Crystal, Symmetry, Case, Method, Remark, Result
ordered SnS1.5Se0.25Te0.25, R3m, -, DFT (r2SCAN), -, unit-cell edge length a 7.660 Å; lattice parameter c 18.03 Å; mass density 4.751 g cm⁻³; mean nearest-neighbour (NN) spacing 2.623 Å
Pb3CdSe2Te2, R3m, -, DFT (PBEsol), -, hole effective mass (harmonic mean over directions) 0.267 m₀; GH 20.68 GPa; Young's modulus (Voigt–Reuss–Hill average) 54.78 GPa; C11 77.26 GPa; C12 38.62 GPa
MgSn4Se5, R-3m, "+1% biaxial strain in the (0001) plane, other dimensions held", DFT (PBEsol), -, computed VBM–CBM gap 0.0 eV
BaIrRhO6, P312, -, LAK, doubtful: it includes the strain energy of another functional's geometry, ΔEf -1.5 eV atom⁻¹
ordered BaAs1.25P1.75, P1, -, PET-MAD-S 1.6 (machine-learned potential), -, ΔEf -0.8 eV atom⁻¹
CuLaSb, P63mc, with the lattice vectors of LaPtSb, AM05, -, computed VBM–CBM gap 0.0 eV
HgCs2ClBr3, Immm, -0.5% (100) biaxial strain, r²SCAN+rVV10+SOC, -, V/N 37 Å³/atom
BiSbAs2, R3m, +0.5% uniaxial strain along [1-100], rVV10, -, lowest Γ-point phonon frequency excluding acoustic modes (imaginary reported as negative) 37.55 1/cm
Zn2AsBr, P-4m2, -, PET-OMAD-S (machine-learned potential), without LO-TO splitting, maximum zone-center phonon frequency (no LO-TO splitting) 292 1/cm
ordered Mg0.5Cd0.5SnAs2, I-4, -, DFT (r2SCAN), without LO-TO splitting, maximum zone-center phonon frequency (no LO-TO splitting) 287 1/cm
TaSi5C6, P3m1, -, MS-B86bl, -, ΔEf -0.1 eV atom⁻¹
VSiGe, P3212, -, MACE-MPA-0 (machine-learned potential), -, maximum zone-centre phonon frequency ω_max of the modelled cell 339.5 1/cm; VGe2–VSi2 mixing energy (P6222 endmembers as reference) 27.52 meV/atom
eta-Sn4Au, Ccce, -, r²SCAN+SOC, -, density of electronic states g(E) within roughly 0.2 eV on either side of the Fermi level 0.411 states/eV per atom
CuSr2S3, Immm, -, hybrid DFT (HSE06), -, lowest Γ-point phonon frequency excluding acoustic modes (imaginary reported as negative) 74.97 1/cm
LuInSe2, R3m, -0.5% biaxial strain in the (0001) plane, hybrid DFT (HSE06), without LO-TO splitting, maximum zone-center phonon frequency (no LO-TO splitting) 168 1/cm
ordered Rb0.5K0.5NbO3, R3m, -, HSE12s, -, computed VBM–CBM gap 4.0 eV